DFT results

Crystal	Symmetry	Case	Functional	Remark	Result
HfSi(111)	Pnma, No. 62	outer planes as cut: Si/Hf/Si/Si at depths of 0.0/0.1/0.8/1.2 Å, axes: 6.9 × 3.8 × 5.2 Å	rev-vdW-DF2	not checked against measurements	surface energy γ (at mid-range chemical potentials) 2.37 J/m²; surface energy γ (Si-poor limit) 2.50 J/m²; surface energy γ (Si-rich limit) 2.24 J/m²
fluorinated β-Ga₂O₃(010) with 11.6 F/nm²	-	reaction Ga(hfac)2* + F* → Ga vacancy + GaF(hfac)2(g) at a top Ga atom (originally bonded to 3 F and 2 O), A = 1.37 nm² per surface cell	RPBE//r2SCAN+rVV10	not checked against measurements; a state may be metastable; the surface is metastable, as it has a lower form	desorption energy (E_des) of the etch product -0.75 eV
ZnInGaO₄	R3m, No. 160	substitutional P impurity at the In site, modeled as ordered, q = +2 defects at 1E20/cm³, no phonon scattering by electrons or holes	r2SCAN + T-matrix and Boltzmann transport	this method missed its lab check on dopants that give free carriers; the real, disordered material conducts heat much less well	⟨τph-def⁻¹⟩ at 0.5 THz (mass difference only) 0.0080 ns⁻¹; ⟨τph-def⁻¹⟩ at 1 THz (mass difference only) 0.12 ns⁻¹; ⟨τph-def⁻¹⟩ at 1.5 THz (mass difference only) 0.59 ns⁻¹; ⟨τph-def⁻¹⟩ at 2 THz (mass difference only) 1.3 ns⁻¹; ⟨τph-def⁻¹⟩ at 3 THz (mass difference only) 12 ns⁻¹; ⟨τph-def⁻¹⟩ at 4 THz (mass difference only) 23 ns⁻¹
HfO₂ in space group Pca2₁ (No. 29)	-	polar-phase (101) in-plane lattice, ε∥ = +1%, this phase in its lowest-energy epitaxial orientation	DFT-PBEsol	not checked against measurements	min(apc, bpc, cpc) 5.031 Å; intermediate axis length of the pseudocubic unit cell 5.068 Å; max(apc, bpc, cpc) 5.249 Å
amorphous In-Ga oxide (In:Ga = 3:1)	-	O atom (bonded to 3 In and 1 Ga; 2.73 Å from the defect) at an O vacancy holding one H (charge -1; as H on metal; the missing O was bonded to 3 In and 1 Ga; nearest metals In at 2.1 Å, Ga at 2.2 Å, In at 2.5 Å, In at 2.7 Å and In at 3.7 Å)	DFT (r2SCAN)	such values missed their lab check; a learned potential made the glass; it may ionize in a larger cell; metals trap two of the electrons, and in HSE06 such forms are almost never as stable as charge +1	¹⁷O C_Q 0.97 MHz; asymmetry ηQ of the quadrupole coupling tensor 0.22
quartz (SiO₂)	P3₂21, No. 154	Cu interstitial, charge +2, spin 1/2, about C1 symmetry, nucleus: Si with 4 O at 1.57 to 1.69 Å, 2.76 Å from the atom with the most spin, the lower in isotropic coupling's size of 2 such	PBEsol on HSE06 geometries	-	net spin within the atom's Voronoi cell -0.001 electrons
gas-phase reaction SiF3(hfac) → SiF3 + hfac	-	hfac: hexafluoroacetylacetonato	ωB97M-V//PBE0-D3(BJ)	not checked against measurements	bond dissociation enthalpy, ΔH_298 457.1 kJ mol⁻¹; ΔG_rxn at 298 K and 1 bar 394 kJ mol⁻¹; ΔG_rxn at 500 K and 1 bar 350 kJ mol⁻¹; ΔG_rxn at 700 K and 1 bar 306 kJ mol⁻¹
clean (110) facet of W	-	reaction Mo(PhEt)2 → C16H19Mo* + H* (by C-H scission; Mo(PhEt)2 = bis(ethylbenzene)molybdenum) at a full inhibitor layer of (dimethylamino)trimethylsilane (bound by SiMe3(NMe2) → SiC5H14N* + ½ H2; 2.0 per nm²), less one molecule per cell,, 1.48 nm² supercell, gas pressure 10 Pa	transition-state theory on r2SCAN+rVV10	not checked against measurements; a structure isn't fully relaxed; with estimated vibrations	log10 of the reactive sticking probability at 250 °C 0.0
β-Si3N4(0001) with 6.0 NH2 and 6.0 NH per nm², after replacing 4.0 NH2 per nm² by Br	-	reaction NH2(surface) + HBr(g) → Br(surface) + NH3(g), 1.50 nm² cell	HSE06//r2SCAN+rVV10	not checked against measurements	cumulative average reaction energy up to this coverage, starting from zero -0.31 eV; interval-averaged reaction energy (coverage from 2.0/nm² to the current coverage) -0.23 eV
amorphous ternary oxide containing indium and zinc in a mole ratio of 1 to 3	-	Zn atom (bonded to 5 O at 1.97 to 2.44 Å), quenched, defect-free, sample ID 2	DFT (r2SCAN)	such values missed their lab check; a learned potential made the glass	⁶⁷Zn quadrupole coupling constant (C_Q) 10.2 MHz; asymmetry ηQ of the quadrupole coupling tensor 0.23
gaseous WH	-	name: tungsten monohydride	ωB97M-V without VV10//ωB97X-D3(BJ)	-	total dipole moment 2.09 D
antipolar orthorhombic (Pbca) HfO2 with Gd on 12.5% of the cation sites, Ge on 6.25% of the cation sites and compensating vacancies on 3.12% of the O sites	-	stress-free, one quasi-random Hf26Gd4Ge2O62 cell	r2SCAN+rVV10	not checked against measurements; a more distorted form of the stress-free antipolar phase is lower	ΔE vs. Pca2_1 2.6 meV per formula unit
Al_Hf in the Mo(110)/m-HfO₂(010)/Mo(110) stack	-	distance to the outermost electrode plane 10.4 Å, interface 1, in HfO₂ (monoclinic), coordination 7 O, sheet density 9.4×10¹³ cm⁻²	hybrid DFT (HSE06)	one site in one model; a hybrid's energy for a metal is a doubtful reference; not checked against measurements	defect formation energy, Fermi level at that of the electrode, fcc Al and hcp Hf references 2.36 eV
isolated V⁰–Cd⁰ atom pair	-	pair energy minus the sum of the isolated-atom energies, lowest state found	scalar-relativistic CCSD(T)	not checked against measurements	interaction energy at a separation of 0.7 Å 577.9 eV; interaction energy at a separation of 0.8 Å 344.0 eV; interaction energy at a separation of 0.9 Å 215.4 eV; interaction energy at a separation of 1 Å 139.7 eV; interaction energy at a separation of 1.1 Å 92.69 eV; interaction energy at a separation of 1.2 Å 62.64 eV
hexagonal GaN	-	substitutional Ni impurity at the Ga site, neutral defect with 3 unpaired electrons	DFT-PBEsol	-	diagonal element of the isotropic on-site force-constant matrix of Ni 13.1 eV/Å²
a-InGaZnO (In:Ga:Zn = 1:3:6)	-	O atom (of a hydroxyl; neighbours Zn at 1.97 Å (which has 4 O), In at 2.15 Å (5 O); H at 0.970 Å; 0.97 Å from the defect) at interstitial H (charge +1; as a hydroxyl; nearest metals Zn at 2.5 Å, In at 2.5 Å, Zn at 2.8 Å, In at 2.8 Å and Zn at 2.8 Å)	r2SCAN with half a core hole	such values missed their lab check; a learned potential made the glass	E_onset(with defect) − E_onset(without defect) for the same atom's O K-edge absorption 2.25 eV; O K-edge absorption centroid shift relative to the same atom without the defect 1.20 eV